r2SCAN+rVV10 gives Pd2ThS4 (space group I41/a) a heat of formation of -1.25 eV/atom.
r2SCAN meta-GGA gives Cu₉Sb₃BTe₁₂ (space group R3) a heat of formation of -0.07 eV/atom.
r2SCAN+rVV10 predicts that Ti₂VFe₆AlSi₂ (space group Immm) has a heat of formation of -0.46 eV/atom.
r2SCAN meta-GGA gives NaLi₂In₄Rh₅F₃₀ (space group P3̄) a heat of formation of -2.37 eV/atom.
r2SCAN meta-GGA gives Ba₂Ca₃Si₂N₆ (space group C2/c) a heat of formation of -1.27 eV/atom.
r2SCAN+rVV10 predicts that AcO (space group P3m1) has a heat of formation of -2.97 eV/atom.
r2SCAN+U+rVV10 predicts that TiO(NO3)2 (space group P31) has a heat of formation of -1.10 eV/atom.
r2SCAN meta-GGA gives TiV₂Tc₂Co (space group P4₂/mmc) a heat of formation of -0.21 eV/atom.
r2SCAN meta-GGA gives Al₇O₉N (space group C2/m) a heat of formation of -2.98 eV/atom.
r2SCAN meta-GGA gives A15 Ta₃Sn a heat of formation of -0.08 eV/atom.
B3LYP gives Ca₂PbSnSi₂O₁₀ (space group P1̄) a heat of formation of -2.50 eV/atom.
r2SCAN meta-GGA gives GaAl(BO₃)₂ (space group Cc) a heat of formation of -2.56 eV/atom.
r2SCAN meta-GGA predicts that Nd2Ni2In (space group P4/mbm) has a heat of formation of -0.44 eV/atom.
r2SCAN+rVV10 predicts that ThSb₃N (space group P2₁/m) has a heat of formation of -0.83 eV/atom.
r2SCAN+rVV10 predicts that CdBeTe₂ (space group Pca2₁) has a heat of formation of -0.47 eV/atom.
r2SCAN+rVV10 predicts that HgAsO3I (space group P-1) has a heat of formation of -0.96 eV/atom.
r2SCAN meta-GGA gives Ni₃Pd (space group P6₃/mmc) a heat of formation of 0.07 eV/atom.
r2SCAN meta-GGA predicts that Hf₈Cd₂Al₂N₅ (space group R3m) has a heat of formation of -1.24 eV/atom.
r2SCAN meta-GGA gives Ca4Re7O28 (space group C2/c) a heat of formation of -2.17 eV/atom.
HSE06+D3 predicts that KBeAs (space group P4/nmm) has a heat of formation of -0.47 eV/atom.
HSE06 hybrid DFT predicts that CaMgS₂ (space group R3̄m) has a heat of formation of -1.93 eV/atom.
r2SCAN meta-GGA predicts that Mg₂CdAs₂ (space group P6₃mc) (spin-paired calculation) has a heat of formation of -0.56 eV/atom.
r2SCAN meta-GGA predicts that Ti3SnC2 MAX phase (space group P63/mmc) has a heat of formation of -0.89 eV/atom.
r2SCAN meta-GGA gives Sc₂WAl₃ (space group P4₃32) a heat of formation of -0.27 eV/atom.
r2SCAN meta-GGA gives Hf2V2WO12 (space group Pbcn) a heat of formation of -2.93 eV/atom.
r2SCAN+rVV10 predicts that BaY₄Ga₅ (space group Pmma) has a heat of formation of -0.69 eV/atom.
B3LYP gives PbCu₁₆Si₇O₂₄ (space group Pm) a heat of formation of -1.58 eV/atom.
r2SCAN meta-GGA gives BaCa₄O₅ (space group I4/m) a heat of formation of -3.03 eV/atom.
r2SCAN+rVV10 predicts that Pd₁₉Ga₂Te₃₀Br₆ (space group P1̄) has a heat of formation of -0.40 eV/atom.
r2SCAN meta-GGA predicts that FeRh (space group P4/nmm) has a heat of formation of -0.20 eV/atom.
r2SCAN meta-GGA predicts that LaAlF₆ (space group R3̄m) has a heat of formation of -4.15 eV/atom.
DFT (PBEsol) predicts that SrSc₂O₄ (space group Fd3̄m) has a heat of formation of -3.39 eV/atom.